At the r2SCAN+rVV10 level, the reaction MoO2Cl2 → MoO2Cl* + Cl* (dissociative adsorption) on clean (111) surface of Pd (1.05 nm² cell) (remark: r2SCAN+rVV10's magnetism here may be an artefact) shows a Bader charge of the reacting Pd atom at the transition state of 0.07 e, a Bader charge of the reacting Mo atom at the transition state of 2.29 e and a Bader charge of the reacting Cl atom at the transition state of -0.47 e.